DFT results

YAgCu in I4mm
functional: DFT-PBEsol
DOS within ~0.2 eV of EF: 0.425 states/eV per atom
⟨vF⟩: 5.647 10⁵ m/s
G_VRH: 31.49 GPa
Young's modulus (Voigt–Reuss–Hill average): 84.60 GPa
c11: 108.8 GPa
c12: 73.61 GPa

BaAuGe in P63/mmc, Rb substituting for Ba, 5.56% Rb
functional: DFT (LDA)
DOS within ~0.4 eV of EF: 0.720 states/eV per atom

CaScZn4 in F-43m
functional: HSE12s
DOS within ~0.4 eV of EF: 0.436 states/eV per atom

cubic MgHfNiZn(110) in F-43m, no. 216, t_film = 6.7 Å
functional: r²SCAN+rVV10
work function Φ: 4.17 eV

monoclinic MgCu2P2O8 in C2, no. 5, neutral V_O defect (site 3 of 4), 52-atom cell, chemical potentials of the pure elements
functional: DFT-PBEsol
energy of formation: 2.64 eV

monoclinic SrVO3(010) in P21/m, no. 11, t_film = 7.9 Å
functional: DFT-PBEsol
magnetic moment per atom: 0.20 μB per atom

rhombohedral CoPdSi4 in R-3m, no. 166
functional: DFT-PBEsol
E_f: -0.44 eV per atom

orthorhombic ScCuZrSe4 in Imma, no. 74
functional: DFT-HSE06
computed largest energy gap near the Fermi level: 0.427 eV
computed E_LUMO − E_HOMO: 0.427 eV

MgZr3N in Pmmm
functional: rev-vdW-DF2
DOS within ~0.4 eV of EF: 0.638 states/eV per atom

Co2Ge, (100) film, about 7 Å thick, with Ir for the outermost Co
functional: HISS
computed Eg: 0.00 eV

tetragonal Cr3Rh4 in I4/mmm, no. 139
functional: DFT-PBEsol
computed Eg: 0.00 eV

tetragonal Ti5Co4Al in P4/mmm, no. 123
functional: PET-OMat-S (machine-learned potential)
E_f: -0.38 eV per atom

Na2LiPSe4 in I-4, (100) surface, 3.6 Å film
functional: DFT-HSE06
computed smallest direct gap: 3.054 eV

rhombohedral CaPd4Ga2Al(10-10) in R-3m, no. 166, t_film = 6.2 Å
functional: DFT-r2SCAN
DOS within ~0.2 eV of EF: 0.487 states/eV per atom

tetragonal YScSi(100) in I4/mmm, no. 139, t_film = 4.2 Å
functional: DFT-r2SCAN
DOS within ~0.2 eV of EF: 1.272 states/eV per atom

La2Zn3Al6 in P-62m, (10-10) surface, 13.4 Å film
functional: mBEEF
remark: doubtful: it includes the strain energy of another functional's geometry
surface formation energy: 1.27 J/m^2